Computed values

## rhombohedral MoTeO6 (#148), hole-type charge carriers
r²SCAN + spin-orbit coupling results
thermopower S with 1e+18 carriers/cm³ at 300 K: 745 μV K⁻¹
thermopower S with 1e+19 carriers/cm³ at 300 K: 547 μV K⁻¹
thermopower S with 1e+20 carriers/cm³ at 300 K: 348 μV K⁻¹
thermopower S with 1e+21 carriers/cm³ at 300 K: 155 μV K⁻¹

## BaGd2O4 (Pnma), at 600 K
r²SCAN results
lattice thermal conductivity: 2.4 W/m-K
κL (isotopically pure): 2.4 W/m-K
lattice thermal conductivity at a crystallite size of 100 nm: 2.0 W/m-K
lattice thermal diffusivity: 0.96 mm²/s
volumetric heat capacity at constant volume: 2.47 MJ/(m³ K)
specific-heat-weighted anharmonic phonon linewidth in percent of frequency: 6.0